PBEsol predicts that CsCaP (P4/nmm) ((001) biaxial strain, ε = +1%) has a calculated band gap of 1.49 eV. HSE06 predicts that aluminum antimonate (Cmmm) has a calculated band gap of 3.94 eV.